When the O defect in 5.5e14 cm⁻³ doped Si of thickness 7 µm is calculated with VASP (PBE, full mesh), the first level above the VBM is 0.900 eV, the EC − ET of the last level is 0.254 eV and the log₁₀ Jd is -19.2 A/cm².